Computed values

At the PBE+D3(BJ) level, SbPO4 (space group No. 11) shows a mean spacing of the layers of 5.025 Å.

At the PBEsol+D3(BJ) level, the (110) surface of Li2ClF (space group P4/mmm) (4.8 Å film) (remark: doubtful: the cells may differ in a second way, such as a distortion that only some of them made, so their differences needn't come from the stated change) shows an ionization energy of 7.8 eV.

According to MACE-MPA-0 (machine-learned potential), the Ta_i (q = 0) defect in LuScTa2O8 (space group No. 3) (24-atom cell, from the pure elements) has a formation energy of 5.3 eV.

At the LDA level, Na2LiSn (space group No. 194) shows a bulk modulus of 22 GPa.

According to PBEsol, the P_S defect (site 1 of 3) in Be2Zn4S3Se3 (space group No. 1) (1 in 9) has a lattice constant a of 3.760 Å, a lattice constant b of 7.554 Å, a lattice constant c of 8.441 Å, a mean distance from the doped site to its 4 nearest neighbours of 2.243 Å and a change in volume per atom of 0.130 %.

According to LAK, ThGe2 (space group No. 65) has a density of states within about 0.4 eV of the Fermi level of 0.358 states/eV per atom.

At the PBE+D3(BJ) level, Tl3Al2GaSe5Te (space group No. 8) shows a volume of 28 Å³/atom.

According to r2SCAN, Ta substituting for W (site 1 of 2) in SnWO5 (space group Pm) (1 in 4) has a net spin moment of the cell of 1 μB and a largest spin moment on one atom of 0.170 μB.

According to LDA, the (001) surface of NbPS (space group Immm) (5.9 Å film) (remark: doubtful: it includes the strain energy of another functional's geometry) has a surface energy of 1.7 J/m2.

According to PBEsol, the (100) surface of Pd2GeSi (space group Pmma) (9.8 Å film) (remark: doubtful: it includes the strain energy of another functional's geometry) has a surface energy of 0.9 J/m2.

According to PBEsol, the (11-20) facet of TlIn2P3 (space group No. 156) (4.2 Å film) has a surface energy of 0.5 J/m2.

In the lab, Ga2O3 (C2/m) shows a formation enthalpy of -1080 kJ/mol (298 K). At the MACE-MPA-0 (machine-learned potential) level, Ga2O3 (space group No. 148) shows a formation energy of -1.9 eV/atom.